formula; space group; case; method; remark; result
InP; -; O_P-N_P pair, charge -1, C1 but nearly Cs symmetry, local vibrational mode: the highest of 5, mainly a stretch of In-N; HSE06 at r2SCAN's lattice; -; harmonic wavenumber (64-site cell, one k-point) 496 cm-1
GaN; -; Nᵢ-Nᵢ pair, charge +1, C1 symmetry, local vibrational mode: the 3rd highest of 7, shared by the defect's N and N; r2SCAN meta-GGA; -; "harmonic wavenumber 1083 cm-1; harmonic wavenumber (¹⁵N in place of ¹⁴N at both of the defect's N) 1062 cm-1; harmonic wavenumber (¹⁵N in place of ¹⁴N at an N 1.40 Å from the defect's N) 1069 cm-1"
substitutional Co on the Ru site at the Σ7(321)[1̄11] symmetric tilt grain boundary in CsCl-type RuAl; -; areal solute density 3.0 atoms/nm²; LDA + Landauer transport; "the same calculation in r2SCAN missed its lab check on pure metals' clean boundaries; the functionals differ widely on the added resistance; what a magnetic solute adds depends strongly on the functional; the functionals differ on the solute's moment; may not be converged; its magnetic state is unsure"; "specific resistance of one spin channel alone (spin up) 1.71 fΩ m²; specific resistance of one spin channel alone (spin down) 1.71 fΩ m²"
Al₇InN₈; Cm; vanadium at the In position, alloy with ordered site occupancies; DD-RSH-CAM; this method missed its lab check on levels; "zero phonon line (electron capture at charge +1) 2.88 eV; relaxation energy (electron capture at charge +1) 0.91 eV; mean phonon energy (electron capture at charge +1) 97 meV; lower bound on the Huang Rhys factor (electron capture at charge +1) 9.4; classical barrier to nonradiative capture (electron capture at charge +1) 1.07 eV; emission peak if radiative (electron capture at charge +1) 1.97 eV"
Rh solute atom at the Σ9 (114) symmetric tilt grain boundary about the [11̄0] axis in body-centred cubic Mo; -; on the most open Mo site of the GB, 1 solute/0.84 nm²; r2SCAN meta-GGA; this method missed its lab check; segregation energy from a substitutional site in bulk Mo (negative if bound) -0.66 eV
siloxane-reconstructed bare α-quartz SiO₂(0001) after addition of HF at 3.5 nm⁻²; -; recoil ejection of SiF(OH) from the surface, one trajectory at 0 K in a 1.44 nm² cell, SiF(OH) recoiling as a unit along the outward normal with 19.79 eV, with 2 Si-O bonds to the surface and Si 2.08 Å under the highest atom, departing fragment: kicked atoms with clinging ligands, less any broken away; r2SCAN molecular dynamics; -; kinetic energy of the departing fragment along the normal (at 184.09 fs) 0.31 eV
Ru; P63/mmc; close-packed steps (A and B in turn) on the (0001) surface, unreconstructed, one layer high, from the vicinal (01-14) surface with terraces 4.7 Å wide, with two sorts of step in turn, for the Ru atom with 9 neighbours within 3.15 Å; DFT (PBEsol); -; "outward displacement from the bulk site (normal to the vicinal surface) -0.07 Å; mean change in its bond lengths from the bulk -1.7 %; centre of its occupied d states (relative to the Fermi level) -2.88 eV"
decomposition of CH₂OH* into CHOH* and H* over Si/Ti-terminated TiSi₂(131) in the C54 phase (lattice constants ordered a < b < c); -; -; RPBE//rev-vdW-DF2; not checked against measurements; reaction energy (each species adsorbed separately) 0.45 eV
anatase TiO₂ co-doped with 1 Sc and 1 Sb on Ti sites per 16 formula units; -; zero-stress geometry in Pm, lowest-energy atomic arrangement found, directions of the perfect anatase cell, taking a ≤ b; DFT-LDA; the same calculation in r2SCAN+rVV10 missed its lab check; "soft-mode frequency along a 252 cm-1; soft-mode frequency along b 248 cm-1; soft-mode frequency along c 328 cm-1; soft-mode share of the ionic permittivity along a 0.33; soft-mode share of the ionic permittivity along b 0.52; soft-mode share of the ionic permittivity along c 0.19"
free-standing (1̄11) slab of monoclinic (P21/c) HfO₂ with 6 cation layers; -; with 2 H2O taken up on each face, doped with 1 La for Hf and 1 interstitial H per 44 Å² cell, dopants in the outermost cation layer; one-shot HSE06 on r2SCAN+rVV10 orbitals and geometries; not checked against measurements; solution energy (taking up hexagonal La2O3 and H2O and giving off monoclinic HfO2) -0.592 eV per La
AlN; -; O_N-Li_Al pair, charge state +1, S = 1, approximately Cs symmetry; DD-PBE0 on HSE06 geometries; -; "net spin on all the Al atoms 0.01 electrons; net spin on all the Li atoms 0.08 electrons; net spin on all the N atoms 1.91 electrons; net spin on all the O atoms 0.00 electrons"
bilayer of GaSe-type GaInTe2 (Te-In-Ga-Te from the bottom) on GaSe-type GaInTe2 (Te-Ga-In-Te from the bottom) in AbbA BccB stacking; -; site letters run upward through the stack, cations lowercase and anions uppercase; HSE06 on r2SCAN+rVV10 geometries; not checked against measurements; theoretical band gap 1.62 eV
wurtzite ZnO; P63mc; Pd on Zn's site, charge -1, spin 1/2, about Cs symmetry, nucleus: O with 3 Zn at 1.90 to 1.95 Å and 1 Pd at 2.11 Å, 2.11 Å from the atom with the most spin, mean of 2 alike; r2SCAN on HSE06 geometries; -; "quadrupole coupling eQVzz/h of ¹⁷O 1.07 MHz; net spin on the atom (in its Voronoi cell) 0.058 electrons"
molybdenum interstitial in amorphous TiB₂; -; relaxed from the largest voids, site-averaged; PBEsol on r2SCAN geometries; "the same calculation in r2SCAN missed its lab check; a learned potential made the glass; the glass settled further at some sites; an estimate, as the glass settled further at some sites; single hops understate the barrier to diffusion"; solution energy at the easiest hop's saddle (against bulk Mo) 1.65 eV
BaZrO₃ (perovskite, 8 f.u.) with 1 Al-for-Zr and 1 Nb-for-Zr substitutions; -; lowest arrangement found, stress-free, space group Pm-3m, pseudocubic axes a ≤ b ≤ c; r2SCAN+rVV10; this method missed its lab check; "soft-mode frequency along a 97 cm-1; soft-mode frequency along b 97 cm-1; soft-mode frequency along c 97 cm-1; soft-mode share of the ionic permittivity along a 0.45; soft-mode share of the ionic permittivity along b 0.45; soft-mode share of the ionic permittivity along c 0.45"
amorphous ternary oxide containing indium and gallium in a mole ratio of 1 to 2; -; "Ga atom (bonded to 4 O; 2.93 Å from the defect) at interstitial H (charge -1; as a hydroxyl; nearest metals Ga at 2.5 Å, In at 2.6 Å, Ga at 2.8 Å, In at 2.9 Å and Ga at 2.9 Å)"; r2SCAN meta-GGA; "such values missed their lab check; a learned potential made the glass; metals trap two of the electrons, and in HSE06 such forms are almost never as stable as charge +1; includes a lasting rearrangement of the glass"; "quadrupole coupling C_Q of ⁷¹Ga 5.9 MHz; field-gradient asymmetry η 0.78"
an O vacancy near the interface of SiO2 on Ge(001); -; 0.5 Å into the amorphous SiO2 from interface 1, total charge 0, reaction: Si-Ge + H2O → Si-OH + H-Ge; r2SCAN meta-GGA; "one path at one site in one model; may include a change elsewhere in the stack; not checked against measurements"; reaction energy (final less initial state) -0.30 eV
beta-Ga2O3; C2/m; Tc on Ga's site, charge +3, spin 1/2, on the Ga site with 4 O at a mean 1.84 Å, about Cs symmetry, nucleus: Tc with 4 O at 1.73 to 1.76 Å, part of the defect and with the most spin; HSE06 hybrid DFT; "transition-metal guests' couplings missed their lab check; the orbital term is left out, and may be large"; axial ⁹⁹Tc hyperfine coupling b (A∥ = a + 2b) 113 MHz
gas-phase ion-pair formation e⁻ + SnH2(NMe2) → SnH2⁻ + NMe2⁺ (rearranged) + e⁻; -; -; r2SCAN-D4//ωB97X-D3(BJ); not checked against measurements; thermochemical threshold energy at 0 K 6.27 eV
clean a-InGaZnO₄ surface; -; "etch step *InCl + HCl(g) → *InCl-Cl + H (on 1 O) (HCl splitting its H-Cl bond; once the site has reacted with 1 HCl), reactant geometry around one In of the site: r(In-O) = 1.96, 2.01, 2.13, 2.22 Å, in-plane cell area 1.16 nm²"; HSE06-D3(BJ)//r2SCAN+rVV10; "one patch of a glass that a learned potential made; the reference surface relaxed to a lower form; the site starts with other ligands than the equation's"; "theoretical gap of the thin slab with its surface states (before the step) 2.87 eV; highest occupied level of the slab (before the step, relative to vacuum) -7.83 eV; lowest unoccupied level of the slab (before the step, relative to vacuum) -4.96 eV; theoretical gap of the thin slab with its surface states (with the products adsorbed) 2.76 eV"
V2AlC; P63/mmc; Cd on C's site; r2SCAN meta-GGA; -; "magnetic moment of Cd 0 μB; relaxation volume 24.2 Å³; shortest Cd-V distance 2.34 Å; shortest Cd-Al distance 2.95 Å"
gas-phase ligand exchange PtH2(CH3)Cp + AlH3 → PtH3Cp + AlH2(CH3); -; -; PW6B95-D3(BJ)//ωB97X-D3(BJ); not checked against measurements; reaction enthalpy at 298 K -69.7 kJ/mol
metathesis reaction Mo(CH₂CHCH₂)₄ + BH₃ → MoH(CH₂CHCH₂)₃ + BH₂CH₂CHCH₂ in the gas phase; -; -; transition-state theory with Eckart tunneling on ωB97M-V//ωB97X-D3(BJ); "not checked against measurements; the pair may be trapped as a complex"; "log10 of the rate constant in cm³ molecule⁻¹ s⁻¹ (100 °C, high-pressure limit) -20.1; log10 of the rate constant in cm³ molecule⁻¹ s⁻¹ (200 °C, high-pressure limit) -18.6; log10 of the rate constant in cm³ molecule⁻¹ s⁻¹ (300 °C, high-pressure limit) -17.6; log10 of the rate constant in cm³ molecule⁻¹ s⁻¹ (400 °C, high-pressure limit) -16.9"
corundum (Al₂O₃); -; point defect Mn_Al, charge 0, spin 2, about C1 symmetry, nucleus: Mn with 6 O at 1.88 to 2.08 Å, part of the defect and with the most spin; PBEsol on HSE06 geometries; not checked against measurements; quadrupole coupling eQVzz/h of ⁵⁵Mn 68.6 MHz